Simulation summary

Q: What does BEEF-vdW give for V2GeC in P63/mmc?
A: The K_0 is 178 GPa.
In experiments on it, the bulk modulus is 165 GPa (MAX phase).

Task: estimate the PBE0 result for tetragonal NaBH₄ (sodium tetrahydroborate) in P4₂/nmc.
Answer: calculated band-gap energy 8.36 eV